With r²SCAN on HSE06 geometries, we obtain for a substitutional Pt impurity adjacent to a substitutional Se impurity in silicon (charge 0, spin 1, about C3v symmetry, nucleus: Si with 4 Si at 2.36 Å, 3.81 Å from the atom with the most spin, mean of 6 alike) (remark: the ground state is unsure; sensitive to the k-mesh; rough, as it's sensitive to the k-mesh; the isotropic part lacks core polarization) a Si-29 contact hyperfine constant of -21.1 MHz and a b(²⁹Si) (A∥ = a + 2b) of -1.86 MHz. Calculations on a P dopant on a Si site adjacent to a Ti dopant on a Si site in 4H-silicon carbide (P6_3mc) (4H polytype, charge 0, spin 1/2, on the quasi-cubic site of Si and the quasi-cubic site of Si, about C1 symmetry, nucleus: Si with 4 C at 1.84 to 1.89 Å, 3.09 Å from the atom with the most spin) with HSE (remark: the isotropic part lacks core polarization) yield a Si-29 contact hyperfine constant of -24.5 MHz and a b(²⁹Si) (A∥ = a + 2b) of -1.78 MHz. With HSE, we obtain for a Hf dopant on a Si site adjacent to a Si-on-N antisite defect in β-silicon nitride (charge 0, spin 1/2, on the N site with 3 Si at a mean 1.74 Å, about C1 symmetry, nucleus: Si with 1 N at 2.03 Å and 2 Si at 2.34 to 2.35 Å, part of the defect and with the most spin) (remark: the isotropic part lacks core polarization) a Si-29 contact hyperfine constant of -94.1 MHz and a b(²⁹Si) (A∥ = a + 2b) of -57.9 MHz. With HSE, we obtain for the vanadium interstitial in zinc blende SiGe (an ordered alloy, charge 0, spin 1/2, about C3v symmetry, nucleus: Si with 4 Ge at 2.40 Å, 9.93 Å from the atom with the most spin, mean of 3 alike) (remark: the ground state is unsure; the isotropic part lacks core polarization) a Si-29 contact hyperfine constant of 6.80 MHz and a b(²⁹Si) (A∥ = a + 2b) of -0.17 MHz. Calculations on a Hg dopant on a Si site in α-quartz silica (P3_221) (charge +1, spin 3/2, about C1 symmetry, nucleus: Si with 4 O at 1.59 to 1.67 Å, 1.67 Å from the atom with the most spin) with r²SCAN on HSE06 geometries (remark: a lower, rearranged state exists; the ground state is unsure; the isotropic part lacks core polarization) yield a Si-29 contact hyperfine constant of 13.8 MHz and a b(²⁹Si) (A∥ = a + 2b) of -0.32 MHz.